Al3 Pt2 (space group P3̄m1), neutral vacancy on the platinum sublattice (VPt), 45-atom cell; HSE; density of states within about 0.4 eV of the Fermi level: 0.169 states/eV per atom
Mg3 N3 W1 (space group Cmcm), oxygen dopant on a nitrogen site (ON) (site 1 of 2), 16.7% O; vdW-DF-C09; computed widest gap near the Fermi level: 0.566 eV; computed gap between filled and empty levels: 0.000 eV
Cu3 P2 Y1 (112̄0) (space group P3̄m1), 3.9 Å film; r²SCAN; computed band gap: 0.45 eV
Co1 Cu3 (space group P6̄m2); HSE; net magnetic moment: 0.48 μB per atom